Simulation summary

Calculations on La2YO3 (space group P-3m1) with PBEsol yield an incompressibility of 143 GPa. Calculations on ordered MoSi0.5Ge0.5 (space group Pmmm) with PBEsol yield an incompressibility of 202 GPa.